DFT results

Ti2I2BrCl (Pmn21)
functional: r2SCAN+U+rVV10 shifted to the HSE06 gap
long-wavelength index of refraction: 2.04
ε∞: 4.17
589 nm refractive index: 2.13
long-wavelength birefringence: 0.092
birefringence Δn at 589 nm: 0.154
threshold energy for direct absorption of 1 per micrometer: 2.64 eV

InLaSc (P4/nmm)
functional: r²SCAN
remark: metallic, and in good metals electrons carry most of the heat
bulk modulus divided by modulus of rigidity: 3.07
longitudinal speed of sound: 3.63 km s⁻¹
transverse speed of sound: 1.73 km s⁻¹
average speed of sound: 1.95 km s⁻¹
θ_Debye: 186 K
κL,min: 0.41 W/m·K

FeScSi2 (Pbam)
functional: r²SCAN
shortest Fe–Si distance: 2.32 Å
shortest Si–Si bond length: 2.35 Å
shortest Sc–Si distance: 2.67 Å

AtCsO8P2 (C2/m)
functional: r²SCAN
conduction-band density-of-states effective mass: 5.3 m_0
conduction band effective density of states Nc at room temperature: 3.1e+20 cm^-3
energy distance from the lowest conduction band to the next: 0.27 eV
effective mass of holes: 3.7 m_0
m*_DOS,h: 5.4 m_0
Nv at room temperature: 3.1e+20 cm^-3